Calculated properties

r²SCAN+rVV10 run on unsupported (001) nanosheet comprising 6 cationic layers of orthorhombic Pca21-HfO2, polar axis c, with 1 × (3 O replaced by 2 N) on each face per 26 Å² cell, faces named by its polarization as cut (remark: not checked against measurements; the film left that phase as it relaxed, and what it became depends on the search) finished: excess stress per surface in the direction of the 5.01 Å cell edge (positive values tensile) = -4.44 N/m, excess in-plane normal force per unit width per face perpendicular to the 5.01 Å cell edge (positive in tension) = 0.59 N/m, magnitude of the excess shear stress per face along the 5.01 Å cell edge = 0.88 N/m